Co3CuS8 in R-3, rhombohedral, Se_S (next to 3 Co and 1 S), 1 out of 16; MS-B86bl (remark: doubtful: it includes the strain energy of another functional's geometry); substitution energy E_sub 0.00 eV
Zn2SiO4 phase II, C_O, 1 out of 16; r2SCAN; substitution energy E_sub 7.63 eV
hafnon (HfSiO4), Ru_Hf, 1 out of 8; PBEsol; substitution energy E_sub 11.12 eV
RhIrAl4 in P4/mmm, tetragonal, Ni_Rh, 1 out of 4; PBEsol; substitution energy E_sub 0.89 eV
ScAgZnAl in F-43m, cubic, Sn_Al, 1 out of 8; PBEsol; substitution energy E_sub 0.43 eV
Pt3Au in Cmmm, Ag substituting for Au, 1 in 8; MACE-MPA-0 (machine-learned potential); substitution energy E_sub -0.20 eV
PuNi5 in P6/mmm, hexagonal, Au_Ni (6-fold site), 1 out of 30; PBEsol; substitution energy E_sub 0.41 eV
Mg2AgInTe4 in I-42m, Cd substituting for In, 1 in 5; r2SCAN; substitution energy E_sub 0.92 eV
La2Pt3As in Fmmm, orthorhombic, Zn_As, 1 out of 6; PBEsol; substitution energy E_sub 1.51 eV
stannite-type Cu2HgSiTe4, Ni_Cu, 1 out of 10; r2SCAN+rVV10; substitution energy E_sub 0.61 eV
PdAl in P213, cubic, Ir_Al, 1 out of 16; PET-OMat-S (machine-learned potential); substitution energy E_sub 2.44 eV
4Hb-TaS2, Sn_Ta (site 2 of 2), 1 out of 12; BEEF-vdW; substitution energy E_sub 4.02 eV
cubic double perovskite Sr2AlNbO6, Sb_Nb, 1 out of 4; r2SCAN; substitution energy E_sub 4.99 eV
angelellite (Fe4As2O11), Sn_Fe (site 2 of 2), 1 out of 8; r2SCAN+rVV10 (remark: not the ground state; doubtful: it includes the strain energy of another functional's geometry); substitution energy E_sub -0.44 eV
Rb2CdGe in Cmcm, orthorhombic, P_Ge, 1 out of 8; HSE06 (remark: doubtful); substitution energy E_sub -0.39 eV
cubic BaNbO3, Cs_Ba, 1 out of 8; r2SCAN (remark: doubtful); substitution energy E_sub 2.02 eV